First-principles data

compound & system & functional & d(B–Ge) at the TS (bond formed) [Å] & d(H–Ge) at the TS (bond formed) [Å] & R(B-H) in the transition-state geometry, bond broken [Å] & lower bound on the TS imaginary frequency [cm⁻¹] \\
\hline
otherwise hydrogen-covered germanium (001)-(2×1) surface & reaction BH3(g) → BH2* + H* (dissociative adsorption) at the two atoms of one dimer (bare Ge and bare Ge), surface supercell of 2.56 nm² & r²SCAN+rVV10 & 2.04 & 1.59 & 1.85 & 394 \\
clean Si(001)-2×1 with its top two layers of Ge & reaction BH3(g) → BH2* + H* (dissociative adsorption) at the two atoms of one dimer (bare Ge and bare Ge), surface supercell of 2.36 nm² & r²SCAN+rVV10 & 2.02 & 1.58 & 1.87 & 405 \\